Simulation summary

B3LYP gives SiS2 in Pa-3 (remark: doubtful: the k-mesh, or the interpolation on it, may be too coarse) a calculated direct band gap of 0.409 eV.